Simulation summary

Crystal, Symmetry, Theory, Volume per atom [Å³ per atom]
SnAgPdSb, P3m1, PET-MAD-S 1.6 (machine-learned potential), 22.2